HSE06 gives Fe on Ga's site next to a vacancy of N in wurtzite GaN (space group P63mc) (charge +2, spin 2, about Cs symmetry, nucleus: Ga with 3 N at 1.87 to 1.88 Å, 3.66 Å from the atom with the most spin) a nuclear quadrupole coupling constant (NQCC) of gallium-69 of 104 MHz, an electric field gradient asymmetry parameter of 0.04, a Voronoi spin population of the atom of -0.043 electrons, a PAW-sphere s spin population of the atom of 0.001 electrons, an integrated p spin density inside the atomic PAW sphere of -0.006 electrons and a d contribution to the site's PAW-sphere spin magnetisation of -0.002 electrons.